Crystal & Space group & Case & Functional & Remark & Result \\
\hline
β-Ga2O3 & C2/m & Ca on Ga's site next to Li on Ga's site, charge 0, spin 1/2, on the Ga site with 4 O at a mean 1.84 Å and the Ga site with 6 O at a mean 2.00 Å, about C1 symmetry, nucleus: Ga with 6 O at 1.92 to 2.18 Å, 2.18 Å from the atom with the most spin & PBEsol on HSE06 geometries & - & e²qQ/h for ⁶⁹Ga 16.6 MHz; spin density integrated over the atom's Voronoi cell 0.000 electrons \\
(0001)-oriented α-Al₂O₃ with a hydroxylated surface, 15.3 bridge-bonded OH per nm² & - & reaction O-H* + AlBr3 → O-AlBr2* + HBr (first ligand exchange), 1.37 nm² slab cell & r2SCAN+rVV10 & not checked against measurements & reaction energy at the most stable site found, from separated reactants to separated products -1.86 eV \\
gaseous SbCl2(OtBu) & - & name: (tert-butoxo)dichloroantimony & G0W0@ωB97X-D3(BJ)//ωB97X-D3(BJ) & - & vertical ionization energy from occupied level 1 (counted from the HOMO, degenerate levels as one) 10.3 eV \\
homogeneous gas-phase protolytic reaction between BBr₃ and CH₃CH(CH₃)OH producing BBr₂OCH(CH₃)₂ and HBr & - & - & PW6B95-D3(BJ)//ωB97X-D3(BJ) & - & heat of reaction ΔH at 298 K -83.2 kJ mol⁻¹ \\
product complex of the gas-phase protolysis Rh(Me-amd)(CO)2 + HBr → RhBr(CO)2 + HMe-amd & - & singlet; HMe-amd: N,N'-dimethylacetamidine, Me-amd: N,N'-dimethylacetamidinate & ωB97M-V//ωB97X-D3(BJ) & not checked against measurements & ΔH_298 with respect to the isolated reactants -154.7 kJ mol⁻¹ \\
a-InGaZnO (In:Ga:Zn = 2:1:3) & - & O atom (bonded to 1 In, 1 Ga and 1 Zn; 3.70 Å from the defect) at interstitial H (charge -1; as a hydroxyl; nearest metals Zn at 2.5 Å, Zn at 2.6 Å, In at 2.8 Å, Ga at 3.0 Å and In at 3.2 Å) & r2SCAN & not checked against measurements; a learned potential made the glass; it may ionize in a larger cell; metals trap two of the electrons, and in HSE06 such forms are almost never as stable as charge +1; includes a lasting rearrangement of the glass; without the cell's charged background, about 0.2 eV higher per unit of positive charge; with the core hole its sign may differ & ΔE_B(O 1s, initial state) with respect to the pristine-film O average 0.18 eV; O 1s binding energy shift in the initial-state approximation, relative to the same atom without the defect -0.01 eV \\
pristine AlN(10-10) & - & ordered monolayer of the alcohol C4H10O (R-OH → RO* + H*, R = butyl, H* on a surface anion) & rev-vdW-DF2 & not checked against measurements; a small difference, which magnifies errors & reaction energy per additional molecule as coverage goes from 2.59 to 3.24 nm⁻² (negative if favourable) -4.1 eV; reaction energy per additional molecule as coverage goes from 3.24 to 4.32 nm⁻² (negative if favourable) -2.7 eV \\
a-InGaZnO (In:Ga:Zn = 3:2:1) & - & O atom (neighbours Zn at 1.94 Å (which has 4 O), In at 2.09 Å (5 O), In at 2.10 Å (5 O)), defect-free, melt-quenched sample 2, broadened by 1 eV, energy scale aligned to the experimental peak of ZnO & LAK with a full core hole on r2SCAN geometries & not checked against measurements; a learned potential made the glass & O K-edge XANES peak height (absolute cross section, peak 1 of 3) 1.05 Mb; X-ray absorption cross-section σ at the 2nd of 3 O K-edge peaks 0.63 Mb; O K-edge absorption cross section at the 3rd of 3 peaks 0.36 Mb \\